Simulation summary

normal spinel Al2MgO4, rhenium at the aluminum position (Re_Al) / DD-RSH-CAM / photoluminescence linewidth at room temperature for recombination of a valence-band hole with the defect in charge state 0: 0.78 eV
cubic Al3InP4 (P-43m), platinum at the aluminum position (Pt_Al), ordered phase of the alloy / HSE06 / photoluminescence linewidth at room temperature for recombination of a valence-band hole with the defect in charge state -1: 0.27 eV
cubic AlGa3P4 (P-43m), copper at the gallium position (Cu_Ga), ordered phase of the alloy / HSE06 (remark: this method missed its lab check on levels) / full width at half maximum of the emission band at room temperature for electron capture at charge -1: 0.23 eV